Calculated properties

* β-divanadium pentoxide, valence-band holes: r²SCAN + spin-orbit coupling highest power factor normalised by the relaxation time at room temperature 14 ×10¹⁰ W/(m K² s), highest power factor normalised by the relaxation time at 600 K 23 ×10¹⁰ W/(m K² s), highest power factor normalised by the relaxation time at 900 K 26 ×10¹⁰ W/(m K² s)
* lead-tin yellow type I (Pb₂SnO₄) (P4₂/mbc, #135): r²SCAN static dielectric constant ε0 12.8
* Al₂BiAs (I4̄2d, #122): HSE06 + spin-orbit coupling intrinsic carrier conc. (T = 600 K) 4e+14 per cm³, intrinsic carrier conc. (T = 900 K) 3.9e+16 per cm³
* Pr2ZrS5 (Pnma), at 300 K: r²SCAN median mean free path of heat-carrying phonons 37 nm, median speed of heat-carrying phonons 2.6 km s⁻¹, median phonon scattering time for heat-carrying modes 12 ps
* HgCd2SeS2 (Cmc21): r²SCAN+rVV10 dNN(Cd–S) 2.53 angstrom, dNN(Hg–S) 2.56 angstrom, dNN(Cd–Se) 2.64 angstrom
* La₃GaO₆ (Cmc2₁, #36), electrons in the conduction band: r²SCAN + spin-orbit coupling thermopower S with 1e+18 carriers/cm³ at room temperature -440 μV K⁻¹, thermopower S with 1e+19 carriers/cm³ at room temperature -247 μV K⁻¹, thermopower S with 1e+20 carriers/cm³ at room temperature -90 μV K⁻¹, thermopower S with 1e+21 carriers/cm³ at room temperature -22 μV K⁻¹
* InGaO₃ II, electrons in the conduction band: r²SCAN + spin-orbit coupling highest power factor normalised by the relaxation time at room temperature 2.0 ×10¹⁰ W/(m K² s), highest power factor normalised by the relaxation time at 600 K 5.3 ×10¹⁰ W/(m K² s), highest power factor normalised by the relaxation time at 900 K 9.9 ×10¹⁰ W/(m K² s)
* strontium monoaluminate (SrAl₂O₄) (C2, #5), electrons in the conduction band: HSE06 + spin-orbit coupling thermopower S with 1e+18 carriers/cm³ at room temperature -385 μV K⁻¹, thermopower S with 1e+19 carriers/cm³ at room temperature -196 μV K⁻¹, thermopower S with 1e+20 carriers/cm³ at room temperature -60 μV K⁻¹
* TaRhSn (F4̄3m, #216): HSE06 + spin-orbit coupling S (undoped, 900 K) -360 μV K⁻¹
* DyPdGa (Pnma, #62): r²SCAN ħω_max 25 meV
* Ba3YSb3 (C2/c): r²SCAN and r²SCAN+rVV10 highest infrared-active longitudinal optical mode frequency 178 cm⁻¹
* LaRhAl₄Si₂ (P4/mmm, #123): r²SCAN superconducting critical temperature Tc at μ* = 0.10 1.5 K, superconducting critical temperature Tc at μ* = 0.16 0.32 K
* zinc-blende beryllium monosulfide, at 600 kelvin: r²SCAN size of cubic forces relative to harmonic forces in per cent for classical thermal motion 21, four-phonon share of heat-carrying phonon scattering in per cent 12, Wigner coherence term as a percentage of total κL 1
* berlinite (AlPO4) (P3121), holes: r²SCAN + spin-orbit coupling (remark: The holes are so heavy that they may hop rather than move in bands, which the calculation assumes) thermopower S with 1e+18 carriers/cm³ at 900 K 877 μV K⁻¹, thermopower S with 1e+19 carriers/cm³ at 900 K 679 μV K⁻¹, thermopower S with 1e+20 carriers/cm³ at 900 K 480 μV K⁻¹, thermopower S with 1e+21 carriers/cm³ at 900 K 283 μV K⁻¹
* Cu₂HgSiSe₂S₂ (Fmm2, #42): r²SCAN slope of ω(P) for the highest-energy phonon 6.7 cm-1/GPa, Gruneisen parameter of the highest phonon mode 1.02, min. Grüneisen γ (modes ≥ 50 cm-1) 0.7, B0 71 GPa
* Sr₃Cu₂Sc₂O₅S₂ (I4/mmm, #139), valence-band holes: HSE06 + spin-orbit coupling thermopower S with 1e+18 carriers/cm³ at 900 K 717 μV K⁻¹, thermopower S with 1e+19 carriers/cm³ at 900 K 519 μV K⁻¹, thermopower S with 1e+20 carriers/cm³ at 900 K 320 μV K⁻¹, thermopower S with 1e+21 carriers/cm³ at 900 K 128 μV K⁻¹